Calculated properties

r2SCAN predicts that NaLiZnO2 (space group C2/m) has a me* of 0.39 m₀.

mBEEF predicts that Hf3Al2 (space group P42/mnm, no. 136) (remark: doubtful: it includes the strain energy of another functional's geometry) has an E_form of -0.33 eV atom⁻¹.

r2SCAN gives SrCa2P2 (space group P-3m1, no. 164) an incompressibility of 44 GPa.

PET-OMat-S (machine-learned potential) predicts that a neutral Cu vacancy in ScHfCu (space group I4mm) (27-atom cell, from the pure elements) has a ΔEf of 1.13 eV.